DFT results

[ωB97M-V/C-PCM//B3LYP-D4] aqueous reaction H3PO4 + In(OH)2(OGa(OH)2(H2O))(H2O) → P(O)(OH)2(OGa(OH)2(H2O)) + In(OH)3(H2O), 1 mol dm⁻³ in pure water, undissociated forms, no explicit solvent (remark: checked against only a few measurements): free energy of reaction ΔG_r (T = 25 °C) = 1.2 kJ/mol